First-principles data

Calculations on the In2GaPAs2 (100) surface (I-4m2) (4.2 Å thick film) with PET-OMat-S (machine-learned potential) yield a surface formation energy of 0.42 J/m2.